SiCl4 precursor or reactant on an unpassivated β-Ga2O3(010) surface (adsorbed without dissociation, 0.73/nm²) was studied in r2SCAN+rVV10 (remark: the surface is metastable, as it has a lower form; at best metastable, as a reacted form is lower in r2SCAN+rVV10), where its shortest Cl(adsorbate)-Ga(surface) bond length equals 2.39 angstrom, its shortest Si(adsorbate)-O(surface) bond length equals 1.80 angstrom and its largest Δr(Si–Cl) upon adsorption equals 0.277 angstrom.
BCl3 adsorbed on bare GaN(10-10) (coverage 1.01 per nm², intact) was studied in r2SCAN+rVV10 (remark: at best metastable, as a reacted form is lower in r2SCAN+rVV10), where its shortest Cl(adsorbate)-Ga(surface) bond length equals 2.84 angstrom and its largest Δr(B–Cl) upon adsorption equals -0.019 angstrom.